DFT results

amorphous Al2O3 on β-Ga2O3(-201), Ga atom (bonded to 6 O at 1.91 to 2.22 Å; 0.1 Å into the β-Ga2O3 from the interface) in a stack
functional: HSE06 ΔSCF
remark: atoms' shifts narrowly missed their lab check; one small model of the interface; the glass has partly ordered
core-level Ga 2p binding-energy shift (relative to the mean line inside the β-Ga2O3): -0.28 eV

reaction Si(CH3)3(OC(CF3)(CHC(CF3)(O)))* → hfac* + Si(CH3)3* on Cu(111), hfac: hexafluoroacetylacetonate
functional: optB88-vdW//rev-vdW-DF2
remark: not checked against measurements
reaction energy (each species adsorbed separately): 0.53 eV

6-cation-layer brookite TiO2(001) slab in vacuum, indexed on a 9.2 × 5.4 × 5.1 Å cell, with 2 × (O replaced by NH) on each face per 50 Å² cell
functional: LDA on r2SCAN+rVV10 geometries
remark: not checked against measurements; sensitive to the arrangement of H
magnitude of the difference between its faces' vacuum levels: 0.01 eV

amorphous gallium zinc oxide with an atomic Ga:Zn ratio of 1:2, Ga atom (bonded to 4 O at 1.79 to 1.93 Å), defect-free, quenched sample 2
functional: DFT (r2SCAN)
remark: such values missed their lab check; a learned potential made the glass
quadrupole coupling C_Q of ⁷¹Ga: -20.6 MHz
field-gradient asymmetry η: 0.80

hydroxylated β-Ga2O3(010) surface (5.8 terminal OH nm⁻², 5.8 bridging OH nm⁻²) after substitution of F for 8.7 OH nm⁻², 1.37 nm² cell
functional: RPBE//r2SCAN+rVV10
remark: a rebuilt layer, which a real surface needn't reach
shift of the vacuum level from the unmodified surface (against the potential deep in the slab): 1.63 eV

amorphous indium zinc oxide with an atomic In:Zn ratio of 1:5, O atom (bonded to 1 In and 3 Zn; 3.19 Å from the defect) at an O vacancy (charge +2; the missing O was bonded to 3 In; nearest metals In at 2.1 Å, In at 2.3 Å, In at 2.9 Å, Zn at 2.9 Å and Zn at 3.1 Å)
functional: DFT (r2SCAN)
remark: such values missed their lab check; a learned potential made the glass; includes a lasting rearrangement of the glass
quadrupole coupling C_Q of ¹⁷O: -0.95 MHz
field-gradient asymmetry η: 0.89

glassy In2O3, O atom (neighbours In at 2.03 Å (which has 6 O), In at 2.06 Å (5 O), In at 2.11 Å (6 O)), defect-free, quenched sample 3, 1 eV broadening, energy scale calibrated to ZnO's measured peak
functional: r2SCAN with a full core hole
remark: not checked against measurements; a learned potential made the glass
peak cross-section of the O K-edge absorption (1st of 2 peaks): 0.79 Mb
peak cross-section of the O K-edge absorption (2nd of 2 peaks): 0.76 Mb

gas-phase reaction AlH2(OH) → AlH(OH) + H
functional: ωB97M(2)//PBE0-D3(BJ)
remark: not checked against measurements
bond dissociation enthalpy at 298 K: 354.8 kJ/mol

Ru(acac)2(CO)2 adsorbed on Ru/Si-terminated CsCl-type RuSi(110), acac: acetylacetonate
functional: rev-vdW-DF2
shortest bond from adsorbate C to surface Ru: 2.02 Å
shortest bond from adsorbate O to surface Ru: 2.18 Å
longest C-C bond length within the adsorbate: 1.51 Å
longest Ru-O bond length within the adsorbate: 2.09 Å
longest C-O bond length within the adsorbate: 1.29 Å
longest Ru-C bond length within the adsorbate: 2.00 Å

Ruddlesden-Popper Ca3Hf2O7, (001) film at +2% biaxial strain, space group Cmc21
functional: r2SCAN+rVV10
remark: not checked against measurements
mean bond length of Ca: 2.414 Å
shortest bond of Ca: 2.240 Å
effective coordination number of Ca: 5.8
largest displacement of Ca from its ideal site: 0.39 Å
mean bond length of Hf: 2.095 Å
shortest bond of Hf: 2.046 Å

single Ni atom on free-standing graphene with a C monovacancy, at the transition state for passing through
functional: r2SCAN+rVV10
distance from the sheet's mid-plane: 0.13 Å
Bader charge of Ni: 0.55 e
Hirshfeld moment of Ni: 0.00 μB
net spin moment: 0 μB
shortest Ni-C distance: 1.69 Å
deformation energy of the sheet: 1.47 eV

decomposition of surface-bound SiCl(CH3)3 to surface-bound Si(CH3)3 and chlorine adatom on Mo(110)
functional: rev-vdW-DF2
remark: this method missed its lab check
activation barrier from the adsorbed reactant: 0.36 eV
energy of the transition state relative to the gas-phase reactant: -0.32 eV

SiClN(CH3)2* → N(CH3)2* + SiCl* on Co/Si-terminated CoSi(100)
functional: optB88-vdW//rev-vdW-DF2
remark: not checked against measurements
reaction energy (each species adsorbed separately): 0.14 eV

neutral As atom interacting with a neutral Bi atom in vacuum, lowest electronic state found, classical scattering by the repulsive part of the potential, by centre-of-mass energy
functional: scalar-relativistic PBE0
remark: not checked against measurements
momentum-transfer cross section (at 100 eV): 5.14 Å²
momentum-transfer cross section (at 300 eV): 3.32 Å²
momentum-transfer cross section (at 1000 eV): 1.90 Å²
momentum-transfer cross section (at 3000 eV): 1.04 Å²

gas-phase bond fission of CF3CHF yielding CF3CH + F, parent molecule: 1,2,2,2-tetrafluoroethyl radical
functional: ωB97M-V//ωB97X-D3(BJ)
remark: not checked against measurements
bond dissociation energy at 0 K: 5.22 eV

clean Co(0001), reaction [C4H9S]* + HfCl4 → Cl* + [C4H9S]HfCl3 at a full inhibitor layer of butanethiol (bound by BuSH → C4H9S* + ½ H2; 6.1 per nm²), less one molecule per cell,, 1.47 nm² cell
functional: r2SCAN+rVV10
remark: not checked against measurements; from a constrained structure, not a true saddle; the products lie above the transition state; the top may be a constrained point on the way into the layer
transition-state energy (relative to the separated reactants): 0.04 eV

the gas-phase reaction SiH3(NiPr2) → SiH2(NiPr2) + H
functional: ωB97M(2)//PBE0-D3(BJ)
bond dissociation enthalpy at 298 K: 373.3 kJ/mol

gas-phase ion-pair formation e⁻ + MoCl3(PMe3) → MoCl2(PMe3)⁺ + Cl⁻ + e⁻
functional: B2GP-PLYP-D3(BJ)//ωB97X-D3(BJ)
remark: not checked against measurements; a ground state's spin is unsure
thermochemical threshold energy at 0 K: 6.93 eV

an antiparallel bilayer of PtSe2 in AbC AcB stacking, under a vertical pressure of 4 GPa, sites lettered from the bottom, anions in capitals
functional: rev-vdW-DF2 with spin-orbit coupling
remark: not checked against measurements
valence band maximum relative to the vacuum above (at 0.21 of the way from Γ to K): -4.958 eV
share of the valence band maximum on layer 1 from the bottom: 54 %
share of the valence band maximum on layer 2 from the bottom: 46 %
conduction band minimum relative to the vacuum above (at 0.50 of the way from Γ to M): -4.696 eV
share of the conduction band minimum on layer 1 from the bottom: 43 %
share of the conduction band minimum on layer 2 from the bottom: 57 %

Sn in place of one W atom in the top plane of the W(100) surface
functional: RPBE on rescaled rev-vdW-DF2 geometries
remark: the same calculation in rev-vdW-DF2 missed its lab check on pure metals
substitution energy (Sn taken from solid α-Sn, W returned to solid W): -1.74 eV
segregation energy (from the like site 4.6 Å deep, negative if this site is favored): -4.01 eV

carbon adatom on a free-standing trigonal-prismatic (2H) MoSe2 monolayer
functional: rev-vdW-DF2
remark: the same atoms are lower as another defect; not checked against measurements
formation energy when neutral (from graphite): 5.39 eV

second intermediate in the aqueous cleavage of the Ge-H bond of GeH3-H by OH⁻, 3 further explicit waters, etchant at 1 mol/L, associative path; at this point: with the bond broken and a new group on the center
functional: ωB97M-V/SMD//B3LYP-D4
intrinsic atomic orbital charge on the central Ge: 0.81 e
intrinsic atomic orbital charge on the leaving H: -0.55 e
Ge-O Wiberg bond order (new bond): 0.76

monoclinic hafnium oxide, Ir replacing Hf, net spin 0 μB at charge -1 and 1 μB at charge -2
functional: DFT (r2SCAN)
remark: a lower electronic state was found; one charge is never the lowest (negative U); the carrier changes its orbital on the way; one vibration describes it poorly; from an extrapolated curve; such barriers missed their lab check, and real ones can be far lower
classical capture barrier from the configuration-coordinate curves (electron capture at charge -1): 0.49 eV
Marcus capture barrier (electron capture at charge -1): 0.30 eV

amorphous Si3N4 with 4.3×10¹⁴ cm⁻² NH2 and 4.3×10¹⁴ cm⁻² NH, reaction N-H* + MoCl5 → N-MoCl4* + HCl at a full inhibitor layer of benzotriazole (bound by benzotriazole + NH2* → C6H4N3* + NH3; 3.4 per nm²), 1.16 nm² cell, gas at 10 Pa
functional: transition-state theory on r2SCAN+rVV10
remark: not checked against measurements; a higher saddle may lie on the way; an unconfirmed saddle; its edge-sharing tetrahedra may be unusually reactive; one patch of a glass that a learned potential made; other bonds change too; the by-product is still bonded; the slab has a lower form; with estimated vibrations
log10 of the net rate per site in s⁻¹, ignoring competing reactions (250 °C): -20.7
log10 of the net rate per site in s⁻¹, ignoring competing reactions (400 °C): -16.5
log10 of the net rate per site in s⁻¹, ignoring competing reactions (550 °C): -13.9

gas-phase dissociation EtCpH⁺ → EtCp⁺ + H, parent molecule: 1-ethylcyclopentadiene
functional: ωB97M-V//ωB97X-D3(BJ)
remark: not checked against measurements; a ground state's spin is unsure
dissociation energy at 0 K: 3.54 eV

amorphous In-Ga oxide (In:Ga = 1:5), O atom (bonded to 1 In and 2 Ga; to 2 In and 2 Ga without the defect; 3.48 Å from the defect) at an O vacancy holding two H (charge +2; as one H on metal and a hydroxyl; the missing O was bonded to 1 In and 3 Ga; nearest metals Ga at 1.9 Å, Ga at 2.2 Å, Ga at 2.3 Å, In at 2.5 Å and Ga at 3.6 Å)
functional: DFT (r2SCAN)
remark: not checked against measurements; a learned potential made the glass; without the cell's charged background, about 0.2 eV higher per unit of positive charge; with the core hole its sign may differ
initial-state O 1s binding-energy shift (relative to its element's mean in the defect-free film): 0.71 eV
initial-state O 1s binding-energy shift (relative to the same atom without the defect): 0.53 eV

gaseous WO2(NH2), name: amidodioxotungsten
functional: ωB97M-V//ωB97X-D3(BJ)
W 5d share of the extra electron's orbital in the relaxed anion: 59 %
W 6s share of the extra electron's orbital in the relaxed anion: 37 %
root-mean-square radius of the extra electron's orbital in the relaxed anion: 1.6 Å

vacuum-separated ZrO2 (111) slab containing 5 cation layers and constructed from the monoclinic structure (space group P21/c), with 3 HCl taken up on each face per 49 Å² cell
functional: r2SCAN+rVV10
remark: not checked against measurements; sensitive to the arrangement of H; the k-mesh can miss a band edge
ionisation energy (mean of both faces): 7.77 eV
electron affinity (mean of both faces): 4.00 eV
calculated band gap (counting any surface states): 3.78 eV

Ta2N (P-3m1), averaged over orientations, single crystal with fully diffuse surfaces
functional: r2SCAN with spin–orbit coupling + a Boltzmann size-effect model
remark: not checked against measurements; its bulk resistivity comes from a calculation that missed its lab check
square-wire resistivity at 295 K (5 nm wide): 42.4 μΩ cm
square-wire resistivity at 295 K (10 nm wide): 31.2 μΩ cm
square-wire resistivity at 295 K (20 nm wide): 25.7 μΩ cm
square-wire resistivity at 295 K (50 nm wide): 22.6 μΩ cm

reaction Ni(dmap)* → Ni(CH3N(CH3)CH2C(CH3)O)* + H* on Al/Ni-terminated NiAl(110), dmap: 1-dimethylamino-2-propoxide
functional: rev-vdW-DF2
remark: this method puts whole depositions too far uphill
reaction energy (each species adsorbed separately): 0.75 eV

transition state of the gas-phase abstraction Al(CH3CH(CH3)O)(CH3)2 + OH → Al(CH3CH(CH2)O)(CH3)2 + H2O, doublet path
functional: ωB97X-D3(BJ)
magnitude of the imaginary frequency: 852 cm-1
Al-O distance (additional bond between the two reactants): 1.88 Å
Al-O Mayer bond order (additional bond between the two reactants): 0.69
total Hirshfeld charge on the first reactant's atoms: 0.06 e
net spin population on the first reactant's atoms: 0.69

clean Ta(110), ordered monolayer of the phosphonic acid C12H27O3P (R-PO(OH)2 → RPO3* + H2, R = dodecyl), 4.35 molecules per nm², 1 per cell
functional: rev-vdW-DF2
remark: this kind of calculation missed its lab check; such tilts were far too large
tilt of the tails from the surface normal: 37 degrees